DFT results

formula  symmetry  system  observed  theory  remark  result
Ga2Al5P4Bi3  R3m  -  -  DFT (r2SCAN)  -  calculated VBM–CBM gap 0.00 eV
NiGaInScO6  R3  -  -  DFT (r2SCAN)  -  ρ 5.947 g/cm3; average nearest-neighbor distance 1.979 angstrom; a 5.155 angstrom; unit cell dimension c 13.98 angstrom; mean Ni-site bond distance (CN = 6) 1.974 angstrom
Bi4SnS7  Cm  -  -  B3PW91  -  calculated VBM–CBM gap 1.43 eV
GaInCl6  C2  on the lattice of InAlCl6  -  r²SCAN+D3(BJ)  -  G_VRH 11.11 GPa; Young's modulus E in the Hill approximation 28.40 GPa; Poisson's ratio from the Hill-averaged bulk and shear moduli 0.278
CuNb3  Pm-3n  on the lattice of Nb3Au  -  DFT (r2SCAN)  -  average nearest-neighbor distance 2.686 angstrom; mean Cu-site bond distance (CN = 12) 2.917 angstrom
PtSnS3Se  Pm  -  -  r²SCAN+rVV10  -  hole effective mass mh* harmonically averaged over directions 0.627 m0; median energy of optical excitations 3.782 eV
L12 Pt3Sn  Pm-3m  +1% uniaxial strain along [111]  -  hybrid DFT (HSE06)  -  calculated VBM–CBM gap 0.00 eV
TiO2  P63/mmc  -  TiO2 (anatase, I41/amd): electron mass = 1 m_e (approximate)  DFT (PBEsol)  -  electron band mass 0.99 m0
Hf2SnS4Se2  P3m1  at 2 GPa  -  r²SCAN+rVV10  -  calculated VBM–CBM gap 0.82 eV
SnTi3  Cmcm  -  -  HISS  -  volume per atom 17.4 Å3/atom
FeIn4  Im-3m  -  -  optB88-vdW  -  calculated VBM–CBM gap 0.00 eV
ReMoNb2Te8  P3m1  -  -  r²SCAN+rVV10  -  ρ 7.712 g/cm3; average nearest-neighbor distance 2.755 angstrom; a 3.646 angstrom; unit cell dimension c 27.84 angstrom; mean Te-site bond distance (CN = 3) 2.756 angstrom
Mg3S2Te  Immm  -  -  DFT (PBEsol)  -  θD^el 415.0 K
GaRuMnNb  F-43m  -4.5% biaxial strain in the (001) plane  -  PBEsol+DMFT  -  largest long-lived d-shell local moment in the paramagnetic state 1.183 μB; maximum instantaneous local moment of a d shell 2.225 μB; m*/m_band 1.974
GaAgKBO4  I-4  -  -  SevenNet-l3i5 (machine-learned potential)  -  ΔEf -1.59 eV atom⁻¹
SnPbO3  P4/mbm  -  -  DFT (PBEsol)  -  hole effective mass mh* harmonically averaged over directions 1.058 m0
C22H18N4O6S2  P21/c  +1.5% uniaxial strain along [100], other dimensions held  -  rVV10  doubtful  electron band mass 5.73 m0
GeS2  I-42d  -3% uniaxial strain along [001]  -  hybrid DFT (HSE06)  -  calculated lowest direct band-gap energy E_dir 3.897 eV; elastic strain energy 1.419 meV atom⁻¹; σ (uniaxial, tension positive) -0.595 GPa
MoWCoNi2Si4  C2  C2 order with 100% unlike pairs  -  HSEsol+SOC  -  calculated VBM–CBM gap 0.00 eV
Mg2HgTe3  Imm2  -  -  DFT (PBEsol)  -  polycrystalline transverse sound velocity 1.537 km/s; θD^el 159.3 K
C10H8N2O2Se  P-1  -  -  SevenNet-l3i5+D3(BJ) (machine-learned potential)  -  volume per atom 10.4 Å3/atom
CuCPS  Pm  -  -  DFT (PBEsol)  -  total energy with respect to the R3m configuration with 40% unlike-atom pairs -62.38 meV atom⁻¹
CoIrAgCu  Pmm2  -  -  DFT (LDA)  -  net magnetization 0.45 μB per atom
Fe5Sn  P-3m1  -  -  v2-sregTM  -  net magnetization 1.94 μB per atom